hydroxylated (101) face of α-cristobalite SiO₂ with 4.9 OH nm⁻² present as single silanols, band of the Si-O stretch of OH bonded to Si (mixed with the bend of OH bonded to Si; motion of the slab's own bonds; one mode per cell) at the reacting site after the step O-HfCl3* + H → O-HfCl2* + HCl (earlier: HfCl4 binds at O-H and loses Cl as HCl), cell covering 1.6 square nanometres
functional: r2SCAN+rVV10
remark: not checked against measurements; the product may have lower forms; less sure, as it couples to atoms that were held
IR band intensity per simulation cell (electric field along the surface normal): 45 km/mol